Ba2Cu3O4Br2 (space group #69), Sb atom occupying a Cu lattice site (site 1 of 2), 1 in 9 by HSE06 → net spin moment of the cell 7 μB, largest spin moment on one atom 0.718 μB
Mg2Ag3In (010) (space group #65), 20.8 Å film by HSEsol (remark: doubtful: it includes the strain energy of another functional's geometry) → surface energy 0.85 J/m2